Simulation summary

Crystal; Theory; Remark; Result
a-ZrO2 with an IrW metal gate; DFT (r2SCAN); a learned potential made the glass; "separated-electrode WF 4.53 eV; unrelaxed work of separation 3.08 J/m²"
HfSe2 on HfS2; HSE06 with r2SCAN's spin-orbit shift; -; "theoretical band gap of the bottom layer 2.01 eV; theoretical band gap of the top layer 1.13 eV"
P42/mnm MoO2(101) on Fm-3m Ca(110); r2SCAN+rVV10; -; "ideal work of separation (W_sep) 3.42 J/m²; minimum interfacial distance 2.12 Å"
cubic Li (110)/cubic Rh2P (110) interface, fit 3; r2SCAN+rVV10; -; "ideal work of separation (W_sep) 2.55 J/m²; minimum interfacial distance 2.35 Å; contact potential difference -1.53 eV"
I4/mmm Na4OI2(001) on P42/mnm SnO2(100), fit 3; r2SCAN+rVV10 with HSE06 band edges; -; "VBM of the film relative to the substrate 2.44 eV; CBM of the film relative to the substrate 3.31 eV"
a-ZrO2 with an AuTi metal gate; DFT (r2SCAN); "a learned potential made the glass; this method failed a lab check: effective work function on HfO₂"; Φ_m,eff 3.89 eV
cubic SrS (100)/rhombohedral NaLuS2 (10-14) interface; r2SCAN+rVV10 with HSE06 band edges; -; "VBM of the film relative to the substrate -0.289 eV; CBM of the film relative to the substrate -0.120 eV"
β-(Al0.375Ga0.625)2O3/β-Ga2O3 heterojunction, strained to β-Al1.25In0.5Ga0.25O3 (010); a dielectric-dependent hybrid with spin–orbit coupling; this method failed a lab check: barrier for holes; VBM of the first layer relative to the second layer 0.0218 eV